Cu2PSe4 [I-42m], tellurium atom occupying a selenium lattice site (Te_Se), 1-in-20 replacement by PBEsol -> energy of substitution 0.32 eV
CaAgAsO4 [I-4], strontium atom occupying a calcium lattice site (Sr_Ca), 1-in-4 replacement by TPSS (remark: doubtful: it includes the strain energy of another functional's geometry) -> energy of substitution 0.16 eV
Ca4Ag2InGa [R-3m], zinc atom occupying a gallium lattice site (Zn_Ga), 1-in-4 replacement by SevenNet-l3i5 (machine-learned potential) -> energy of substitution 0.40 eV
In5N2As3 [Cm], carbon atom occupying a nitrogen lattice site (C_N), 1-in-6 replacement by PBEsol -> energy of substitution 1.93 eV
PtAu2Zn [P4/mmm], nickel atom occupying a gold lattice site (Ni_Au), 1-in-16 replacement by SCAN+rVV10 (remark: doubtful: it includes the strain energy of another functional's geometry) -> energy of substitution 0.02 eV
CdO [R3m], nitrogen atom occupying an oxygen lattice site (N_O) (site 1 of 3), 1-in-12 replacement by r2SCAN -> energy of substitution 4.76 eV
Sc2S3 [Fddd], Br substituting for S (site 2 of 2), 1 in 24 by r2SCAN+D3(BJ) -> energy of substitution 0.38 eV
Ti2TaSb [P42/mmc], Nb substituting for Ta, 1 in 8 by r2SCAN -> energy of substitution -0.31 eV
Cr3Si-type Nb3Al, scandium atom occupying a niobium lattice site (Sc_Nb), 1-in-24 replacement by HSE06 -> energy of substitution -0.08 eV
1T-TiS2 [P-3m1], As substituting for Ti, 1 in 9 by r2SCAN-L (remark: doubtful: it includes the strain energy of another functional's geometry) -> energy of substitution 4.76 eV
Ba2AgZn7 [P-4m2], Al substituting for Zn (site 3 of 5), 1 in 28 by HSE06 -> energy of substitution -0.15 eV
MoGa3 [P42/mnm], zinc atom occupying a gallium lattice site (Zn_Ga) (3-fold site), 1-in-24 replacement by SevenNet-l3i5 (machine-learned potential) -> energy of substitution 0.36 eV